First-principles data

Q: What does optB86b-vdW give for Cd$_5$Se$_5$TeZn (Pmm2)?
A: The calculated widest gap near the Fermi level is 0.331 eV and the calculated gap between filled and empty levels is 0.331 eV.

Task: estimate the DFT-PBEsol result for a thin (100)-oriented layer of HfMgSc (about 8 Å thick).
Answer: density of states within about 0.2 eV of the Fermi level 1.254 states/eV per atom

Q: What does DFT (r2SCAN) give for a (100)-oriented PdV$_2$ surface (P4/nmm) (4.4 Å film)?
A: The density of states within about 0.2 eV of the Fermi level is 0.887 states/eV per atom.

Task: estimate the DFT (r2SCAN) result for a neutral N vacancy in Ta2MoN3 (P-62m) (36-atom cell).
Answer: mean outward shift of the defect site's first shell of neighbours -0.033 Å and largest shift of a host atom 0.067 Å

Q: What does OFR2 give for Al$_4$CoPt$_2$ (R-3m)?
A: The calculated band gap is 0.00 eV.

Task: estimate the DFT-PBEsol result for a (110)-oriented MgPt$_2$Y surface (P4/mmm) (7.3 Å film).
Answer: work function 3.86 eV

Task: estimate the DFT (r2SCAN) result for a neutral Rb vacancy in Rb2NaMnH6 (P-3m1) (60-atom cell).
Answer: mean outward shift of the defect site's first shell of neighbours 0.170 Å and largest shift of a host atom 0.258 Å

Task: estimate the MACE-MPA-0 (machine-learned potential) result for ordered BaAgCuSe$_{1.5}$S$_{0.5}$ (Cm) (remark: doubtful: the cell and its end members may not have kept one structure).
Answer: energy of mixing from BaAgCuSe2 and BaAgCuS2 in the Cmme structure 0.673 meV/atom